DFT results

Calculations on nitrogen-site sulfur in YAl3N4 [Cm] (an ordered alloy, on the 2a site with 4 Al neighbours at a mean 2.02 Å) with HSE06 + a hydrogenic model with r2SCAN's band mass (remark: the host's gap may be too narrow; this method missed its lab check) yield a (+1/0) donor level above the valence band of 3.70 eV and a (+1/0) donor level below the conduction band of 0.04 eV. Calculations on ruthenium-site molybdenum in RuTi [Pm-3m] with optB86b-vdW on r2SCAN geometries (remark: not checked against measurements) yield an E_sol(Mo), μ_Mo = E_bulk(Mo), μ_Ru = E_bulk(Ru) of 0.85 eV. Calculations on aqueous [Sn(OH)(H2O)3]⁺ (seesaw, singlet) with ωB97M-V/SMD//B3LYP-D4 with 12 explicit outer waters yield an average summed intrinsic atomic orbital charge of the outer-sphere waters of 0.25 e. Calculations on zirconium-site osmium in monoclinic zirconium(IV) oxide (net spin 2 μB at charge 0 and 1 μB at charge -1) with HSE (remark: the host also self-traps holes; such values missed their lab check) yield a PL band width W(0 K) for hole capture by the -1 state of 0.51 eV. With transition-state theory on rev-vdW-DF2//r2SCAN+rVV10 (no better than guessing on published processes), we obtain for the initial uptake of tricarbonyl(2,3-dimethylbutadiene)ruthenium after the inhibitor acetylacetone (enol) (100 Pa; a full layer wherever it stays) on clean Ru(0001) vs. a-Si3N4 bearing 4.3 NH2/nm² and 4.3 NH/nm² (precursor at 10 Pa) (remark: this method missed its lab check on sticking probabilities; first steps on ideal surfaces, not a film's selectivity; one patch of a glass that a learned potential made; the slab has a lower form; this approach missed its lab check on selectivity; uptake on Ru(0001) may be too high) a log10 of the ratio of the uptake rate on Ru(0001) to that on Si3N4 at 150 °C of -3.3, a log10 of the ratio of the uptake rate on Ru(0001) to that on Si3N4 at 250 °C of -3.2 and a log10 of the ratio of the uptake rate on Ru(0001) to that on Si3N4 at 350 °C of -3.1. With RPBE + harmonic transition-state theory on rescaled rev-vdW-DF2 geometries and vibrations, we obtain for H out-diffusion at Si-terminated CoSi2(111) (2.0 H atoms/nm², from its most stable site up to 2.58 Å deep to that on the surface, no tunneling) (remark: not checked against measurements; the thin clean slab is slightly more stable with its upper planes slid) a log₁₀(k/s⁻¹) at 200 °C of 11.8, a log₁₀(k/s⁻¹) at 300 °C of 12.0 and a log₁₀(k/s⁻¹) at 400 °C of 12.2. With r2SCAN+rVV10, we obtain for the reaction P=O + NH3 → P(NH2)-OH of one molecule with one P=O bond in borophosphosilicate glass (Si28B6P4O75, B:P:Si = 3:2:14) (at one 1.45 Å bond picked as typical, with the attacked P bonded to O at 1.45, O at 1.56, O at 1.56 and O at 1.58 Å, and the double bond's O to 1 P, in the product) (remark: the glass is a bond-switching model) an attacked-P Bader charge of 3.74 e, a Bader charge of the double-bond O of -1.45 e, a partial charge (Bader) on the molecule's N of -1.47 e and a Bader charge on the transferred H atom of 0.70 e. With B3LYP-D4/C-PCM, we obtain for the first transition state in the aqueous oxidation of the Si-Si bond of SiH2(OH)-Si(OH)3 (a cluster model of silicon) by peracetic acid (3 further explicit waters, etchant at 1 mol/L, multistep oxidation; at this point: Si-O forms) a Si–Si(leaving group) distance of 2.348 angstrom and an imaginary frequency (absolute value) of 91 cm⁻¹.